Crystal & Symmetry & System & Functional & Remark & Site spin magnetisation (Voronoi-cell integration) [electrons] \\
\hline
4H-SiC & P63mc & Sc on Si's site next to a vacancy of C, 4H polytype, charge 0, spin 1/2, on the hexagonal site of C and the quasi-cubic site of Si, about Cs symmetry, nucleus: Sc with 4 C at 2.13 to 2.91 Å, part of the defect, 2.84 Å from the atom with the most spin & PBEsol on HSE06 geometries & - & 0.157 \\
o-HfO2 & Pca2_1 & F-for-O substitution complexed with a Ti-for-Hf substitution (FO–TiHf), charge -1, spin 1, on the O site with 3 Hf at a mean 2.10 Å, about C1 symmetry, nucleus: O with 3 Hf at 2.10 to 2.16 Å and 1 Ti at 2.19 Å, 2.19 Å from the atom with the most spin & r²SCAN on HSE06 geometries & the electron may be partly the host's own & 0.039 \\
Si & - & In on a lattice site complexed with Co at an interstitial site (In_Si–Co_i), charge 0, spin 1, about C3v symmetry, nucleus: Si with 4 Si at 2.35 to 2.36 Å, 4.51 Å from the atom with the most spin, mean of 3 alike & r²SCAN on HSE06 geometries & - & 0.006 \\